At the r²SCAN level, a Zn atom (neighbours O at 2.09, 2.11, 2.11 and 2.28 Å; H at 1.61 Å; nearest metal Zn at 2.75 Å; 1.61 Å from the defect) at interstitial H (charge -1; as H on metal; nearest metals Zn at 1.6 Å, Zn at 1.8 Å, In at 2.7 Å, In at 2.7 Å and Zn at 3.2 Å) in a-InGaZnO4 (remark: such values missed their lab check; a learned potential made the glass; usually not the lowest form at this charge; includes a lasting rearrangement of the glass) shows a C_Q (e²qQ/h) of ⁶⁷Zn of -12.3 MHz and an asymmetry η_Q of the quadrupole coupling tensor of 0.60.